DFT results

formula; space group; system; theory; remark; result; experimental value
LiHgBiF6; P3; -; PBEsol; -; "wavenumber of the lowest-lying optical phonon at the Brillouin zone centre (negative if imaginary) 57.37 1/cm; mean high-frequency relative permittivity 3.479; isotropically averaged refractive index n(λ → ∞) 1.865; birefringence (n_e − n_o) 0.046"; -
GeSi10C; No. 156; (0001) plane strained biaxially by -1%; HSE12s; -; "energy difference ΔE with respect to the unstrained lattice 2.727 meV/atom; mean in-plane stress σ_∥ (positive = tensile) -2.401 GPa"; -
ReFeB2; No. 38; at the lattice parameters of MnFeB2; PBEsol+SOC; -; magnetization M 0.31 μB per atom; -
LiI; No. 164; under uniaxial strain of +0.5% in the [1-100] direction; HSE06+D3; -; "calculated direct band gap 5.209 eV; energy difference ΔE with respect to the unstrained lattice 0.035 meV/atom; σ (uniaxial, tension positive) 0.060 GPa"; unstrained LiI (Fm-3m): band gap = 6.0 eV
MnPd5; No. 65; -; PET-OMat-S (machine-learned potential); -; enthalpy of formation -0.18 eV atom⁻¹; -
CsYHgF6; No. 149; under uniaxial strain of +2% in the [0001] direction; PBEsol; -; calculated direct band gap 3.450 eV; -
Al2B3N4P; No. 44; -; PET-OMAD-S (machine-learned potential); -; "isotropic shear modulus μ (Hill approximation) 157.6 GPa; polycrystalline Young's modulus (Hill) 384.6 GPa; Poisson's ratio (Voigt–Reuss–Hill average) 0.220; H_V (empirical estimate) 23.80 GPa; speed of sound (longitudinal, polycrystalline) 11.54 km s⁻¹; transverse acoustic velocity v_T in polycrystalline form 6.916 km s⁻¹"; -
Sr2Ca2Bi2S; I4/mmm; -1.5% uniaxial strain along [001]; HSE06; -; "cell parameter a 5.240 Å; cell length c 17.16 Å; theoretical density 4.973 g/cm^3; nearest-neighbor distance averaged over all atoms 2.930 Å; d_min(Bi–first shell) 3.338 Å; d_max from Bi to its first coordination shell 3.778 Å"; -
CuZr2; No. 12; -; PBEsol; -; electronic DOS in a window of about ±0.2 eV centered on the Fermi energy 0.988 states/eV per atom; -
PtNi3Si2; No. 99; -; HSE06; -; average volume per atom 11.9 A^3/atom; -
In4AlSb2P3; No. 8; -; PBEsol; -; average volume per atom 27.6 A^3/atom; -
Ca10CuAg; No. 139; (110) plane strained biaxially by +1.2%; HSE06; -; calculated energy gap 0.00 eV; -
MgZnS2; No. 156; (0001) plane strained biaxially by +1.2%; PBEsol on HSE06 bands + spin-orbit coupling; -; "electron mobility averaged over all directions at 300 K 263.4 cm² V⁻¹ s⁻¹; average in-plane electron mobility at 300 K (strain plane) 280.7 cm² V⁻¹ s⁻¹; electron mobility perpendicular to the strained plane at 300 K 228.8 cm² V⁻¹ s⁻¹; Tr(μ_h)/3 at T = 300 K 18.98 cm² V⁻¹ s⁻¹; hole mobility at 300 K averaged over directions in the strained plane 16.09 cm² V⁻¹ s⁻¹; hole mobility perpendicular to the strained plane at 300 K 24.76 cm² V⁻¹ s⁻¹"; -
NbAgCo3Ni; No. 160; (0001) plane strained biaxially by +1.5%; WC; -; magnetization M 0.46 μB per atom; -
TiCo4Cu3; No. 139; -; r2SCAN; "doubtful; without LO-TO splitting"; highest Γ-point phonon frequency 307 1/cm; -
Cs2SCl4Br2; No. 139; -; PET-MAD-S 1.6 (machine-learned potential); -; average volume per atom 31.8 A^3/atom; -